When CaZnO<sub>2</sub> (R-3m) (on the lattice of SrZnO2) is calculated with HSE06, the nearest-neighbor distance averaged over all atoms is 1.968 Å and the average distance from the Ca site to its 6 nearest neighbors is 2.524 Å. We ran MS2 on LuTaO<sub>4</sub> (Cmc2<sub>1</sub>) (remark: doubtful: it includes the strain energy of another functional's geometry) and found that its ΔE<sub>f</sub> is -3.25 eV/atom. We ran mTASK on KTlS<sub>3</sub> (Cmc2<sub>1</sub>) (+3.38% shear strain between [001] and [010]) and found that its calculated energy gap is 2.10 eV. We ran r²SCAN on CsCa<sub>2</sub>InCl<sub>6</sub> (R3) and found that its conduction-band effective mass is 0.64 mₑ. We ran PBEsol on LaGdLu<sub>2</sub>Co<sub>4</sub>Si<sub>4</sub> (Imm2) and found that its energy of mixing ΔE<sub>mix</sub> (reference states: LaLuCo<sub>2</sub>Si<sub>2</sub> and GdLuCo<sub>2</sub>Si<sub>2</sub>, both in space group Imma) is 7.163 meV atom⁻¹, its Voigt-Reuss-Hill Poisson ratio ν<sub>VRH</sub> is 0.284, its speed of sound (longitudinal, polycrystalline) is 4.148 km/s, its isotropic aggregate V<sub>S</sub> is 2.278 km/s and its Debye temperature from elastic wave velocities is 294.1 K. When Ca<sub>2</sub>SiGeO<sub>6</sub> (Fm-3m) (on the lattice of Sr2SiGeO6) is calculated with LDA, the calculated smallest valence-to-conduction band gap at the same k-point is 1.268 eV. When Nb5Mo (Cmmm) is calculated with optB86b-vdW, the density of electronic states g(E) within roughly 0.2 eV on either side of the Fermi level is 1.279 states/eV per atom. We ran HSE06 on KAlSeTe (I212121) (on the lattice of AgAlSeTe) and found that its calculated energy gap is 3.03 eV.